First-principles data

Calculations on TiSiO4 (Cmmm) with DFT (PBE) (remark: doubtful) yield an orientationally averaged electronic relative permittivity εr,∞ of 5.747. With optB88-vdW, we obtain for Ti7C2N5 (C2/m) (C2/m site ordering, fraction of unlike pairs = 52%) an electronic density of states near the Fermi level (within about 0.4 eV) of 0.353 states/eV per atom.